First-principles data

Within r²SCAN, monoclinic Cs₂Tl₃Br₅ [C2/m, No. 12] is found to have a cell volume per atom of 42 A^3/atom.

Niobium on the hafnium site in a sheet of HfTiS₄ (on 1 of 6 sublattice sites) was studied in HSE06 (remark: doubtful), where its substitutional energy equals 2.3 eV.

triclinic In₃Al₄P₂As₅ [P1, No. 1] was studied in r²SCAN, where its lattice constant a equals 4.102 Å, its unit-cell edge length b equals 9.167 Å and its c equals 10.04 Å.

Within r²SCAN, the (11-20) surface of InGa4NAs4 [R3m] (5.9 Å film) is found to have a mean nearest-neighbor separation of 2.290 Å, a height difference between the highest and lowest nuclei in the film of 4.539 Å and a shortest nearest-neighbor distance of 1.846 Å.

Within GGA-PBEsol, rhombohedral LaAuO (112̄0) [R3̄m, No. 166] (4.1 Å thin film) is found to have a specific surface energy of 0.7 J m-2.

Within GGA-PBEsol, trigonal Co₅NiCu₄ [P3m1, No. 156] is found to have a DOS near EF (about ±0.4 eV) of 0.937 states/eV per atom, a DOS spin polarization near EF of -56.59 % and a maximum atom-resolved spin moment of 1.607 μB.

Neutral yttrium on the iridium site in rhombohedral Y₂VIr₃ [R3̄m, No. 166] (24-atom supercell, elemental reference states) was studied in GGA-PBEsol, where its E_form equals 3.3 eV.

L21 YAu₂In (110) (9.7 Å thin film) was studied in LDA (remark: doubtful: it includes the strain energy of another functional's geometry), where its specific surface energy equals 1.2 J m-2.

Within LDA, cubic PdTl₂Cl₆ [Fm3̄m, No. 225] is found to have a calculated lowest direct bandgap of 1.204 eV.

Within r²SCAN, CrVP2O8F2 [P-1] is found to have a calculated largest energy gap near the Fermi level of 0.622 eV and a calculated E_LUMO − E_HOMO of 0.000 eV.

rhombohedral Co₃PtCu₃ (112̄0) [R3m, No. 160] (5.1 Å thin film) was studied in r²SCAN, where its mean nearest-neighbor separation equals 2.415 Å, its height difference between the highest and lowest nuclei in the film equals 4.185 Å and its shortest nearest-neighbor distance equals 2.325 Å.

rhombohedral Fe₄CoGa₂ (0001) [R3̄m, No. 166] (11.6 Å thin film) was studied in GGA-PBEsol, where its mean nearest-neighbor separation equals 2.364 Å, its height difference between the highest and lowest nuclei in the film equals 10.45 Å and its shortest nearest-neighbor distance equals 2.317 Å.

Within r2SCAN+D3(BJ), the (010) surface of LiMgCl2Br [P21/m] (5.6 Å film) is found to have an IP of 7.4 eV.

Within WC, monoclinic Sr₃NiAg (010) [C2/m, No. 12] (8.2 Å thin film) (remark: doubtful: the cells may differ in a second way, such as a distortion that only some of them made, so their differences needn't come from the stated change) is found to have a work function φ of 1.0 eV.

Phosphorus on the arsenic site in trigonal In₃AlAsSb₃ [P3m1, No. 156] (on 1 of 4 sublattice sites) was studied in HSE06, where its substitutional energy equals 0.3 eV.

Within PET-OMat-S (machine-learned potential), Ti2Pt2Co3Cu [Pm] is found to have a polycrystalline shear wave velocity of 2.602 km s⁻¹ and a Debye temperature from elastic wave velocities of 366.5 K.

Within HSE06, a neutral S vacancy (next to 4 In) in MnSnIn4S8 [R3m] (28-atom cell) (remark: not the ground state; doubtful: the cells may be in different spin or electronic states, so their differences needn't come from the stated change) is found to have a DOS near EF (about ±0.4 eV) of 0.177 states/eV per atom, a DOS spin polarization near EF of -36.22 %, a net spin magnetic moment per cell of 3.967 μB and a maximum atom-resolved spin moment of 2.449 μB.

Within AM05, a neutral boron interstitial defect in tetragonal Ru₂CuAl₃ [P4/nmm, No. 129] (periodic cell with 24 atoms) is found to have a DOS near EF (about ±0.4 eV) of 0.365 states/eV per atom.

rhombohedral Sc₂GeTe (112̄0) [R3m, No. 160] (7.9 Å thin film) was studied in GGA-PBEsol, where its calculated band gap equals 0.0 eV.

rhombohedral BaSr₃O₃ [R3m, No. 160] was studied in N12, where its aggregate compressional wave velocity VP equals 3.868 km s⁻¹, its polycrystalline shear wave velocity equals 1.833 km s⁻¹ and its Debye temperature from elastic wave velocities equals 204.3 K.

monoclinic KRuPb₂O₆ [P2₁/c, No. 14] was studied in MACE-MPA-0 (machine-learned potential) (remark: doubtful), where its formation energy equals -1.2 eV per atom.

Rhodium on the strontium site (17-fold site) in beta-Sr₂SiO₄ (on 1 of 8 sublattice sites) was studied in GGA-PBEsol, where its net spin magnetic moment per cell equals 3 μB and its maximum atom-resolved spin moment equals 1.936 μB.

Cobalt on the manganese site (site 2 of 3) in rhombohedral VMn₃Se₆ [R3, No. 146] (on 1 of 9 sublattice sites) was studied in HSE03 (remark: not the ground state), where its net spin magnetic moment per cell equals 38.11 μB and its maximum atom-resolved spin moment equals 4.041 μB.

Within PET-OMAD-S (machine-learned potential), monoclinic Ba₈Pt₃Pd₂ (110) [C2/m, No. 12] (22.9 Å thin film) is found to have a specific surface energy of 0.3 J m-2.

Within HSE06+D3, a free-standing 2D crystal of matlockite-type BiOBr (3-layer slab) is found to have a cleavage energy of 0.2 J m-2.

Within r²SCAN, monoclinic CuSbS₂ (110) [C2/c, No. 15] (14.7 Å thin film) (remark: doubtful: it includes the strain energy of another functional's geometry) is found to have a specific surface energy of -0.1 J m-2.

Scandium on the germanium site (site 1 of 2) in orthorhombic GeSe₂ [Fdd2, No. 43] (on 1 of 12 sublattice sites) was studied in GGA-PBEsol, where its substitutional energy equals -2.5 eV.

Within r²SCAN, bismuth on the calcium site in monoclinic CaLa₂Se₄ [P2/m, No. 10] (on 1 of 4 sublattice sites) is found to have a calculated E_LUMO − E_HOMO of 0.000 eV.

Within r²SCAN, a slab cut parallel to the (100) plane of SrCu₂As₂ (~11 Å thick, indexed on the ordered crystal's axes, outermost Cu replaced by Ni) is found to have a DOS near EF (about ±0.2 eV) of 0.469 states/eV per atom.

Within HSE06, monoclinic Cu₃AgCd₂Ge₂S₄Se₄ [C2, No. 5] is found to have an average bond length from Cu to its 4 closest atoms of 2.394 Å and an average bond length from Ag to its 4 closest atoms of 2.565 Å.

A neutral vacancy on the strontium sublattice (next to 4 Ge, 4 Mg and 1 Si) in tetragonal Sr₂Mg₂SiGe [P4mm, No. 99] (periodic cell with 24 atoms) was studied in MVS, where its DOS near EF (about ±0.4 eV) equals 0.360 states/eV per atom.

Within LDA, cubic VCo [Pm3̄m, No. 221] is found to have a DOS near EF (about ±0.4 eV) of 1.546 states/eV per atom, a DOS spin polarization near EF of 24.56 % and a maximum atom-resolved spin moment of 1.114 μB.